DFT results

Calculations on rhombohedral magnesium sulfide [R3m, No. 160] with r²SCAN yield a lowest optical phonon frequency at Γ (imaginary shown as negative) of 79.41 cm^-1, a mean high-frequency relative permittivity of 3.759, a n_avg (long-wavelength limit, mean over directions) of 1.939 and a birefringence n∥ − n⊥ relative to the optic axis of 0.014. Experiment gives MgS (Fm-3m) a refractive index of 2.271 (at 589 nm, 298 K). Experiment gives MgS (rock-salt, Fm-3m) an electronic permittivity of 5.11.

Calculations on MoGeO2 [R-3m] (-1% uniaxial strain along [11-20]) with HSE yield a lowest optical phonon frequency at Γ (imaginary shown as negative) of 81.96 cm^-1.

Calculations on trigonal In3GaB2P6 [P3m1, No. 156] (on the lattice of In3GaB2As6) with r²SCAN yield a lowest optical phonon frequency at Γ (imaginary shown as negative) of 41.70 cm^-1.

Calculations on antiperovskite Sr3PbO [Pm-3m] with LDA yield a lowest optical phonon frequency at Γ (imaginary shown as negative) of 77.22 cm^-1.